rVV10 predicts that Sn2Se3 (P-3m1) has a theoretical band gap of 0.0 eV.
DFT (r2SCAN) gives the (101̄1) surface plane of intermetallic Ir₂Pd₃ (R3̄m) (7.1 Å thin film) a work function of 5.1 eV.